DFT results

crystal & symmetry & method & result \\
\hline
K₂TiCdSi₂ & P-4m2 & r²SCANh & calculated lowest direct bandgap 1.32 eV; density 3.09 g/cm^3; energy above the convex hull of competing phases 200 meV atom⁻¹ \\
CaGa₂Si₂As₂ & R-3m & r²SCAN+rVV10 & rigidity modulus 52 GPa; elastic modulus (E) 126 GPa \\